CrTiNbN3 (P3m1); DFT (PBEsol); enthalpy of formation -1.2 eV/atom
C5 Ge1 Pb6 (P3m1); DFT (PBE); near-Fermi-level density of states (DOS, window half-width ≈ 0.4 eV) 0.178 states/eV per atom